Calculated properties

Task: estimate the r²SCAN on HSE06 geometries result for Al on Hf's site next to Ga on Hf's site in HfZrO4 (space group Pc) (polar orthorhombic phase, Hf and Zr in alternate (001) planes, charge -1, spin 1/2, about C1 symmetry, nucleus: Zr with 7 O at 2.02 to 2.31 Å, 2.22 Å from the atom with the most spin) (remark: this charge is never the stable one; the isotropic part lacks core polarization; in a test radical the isotropic part was over 25% off the all-electron value).
Answer: axial hyperfine parameter b of ⁹¹Zr (defined by A∥ = a + 2b) -0.54 MHz